First-principles data

At the rev-vdW-DF2 level, PdAs₂S₆ (C2/m) shows an avg. NN distance at the As site (5 neighbors) of 2.521 Å.
According to PBEsol, AgAsO₂ (C2/m) has an avg. NN distance at the As site (5 neighbors) of 2.080 Å.
At the PBE+D3(BJ) level, AsSb₃Se₃Te₃ (Cm) shows an avg. NN distance at the As site (5 neighbors) of 2.830 Å.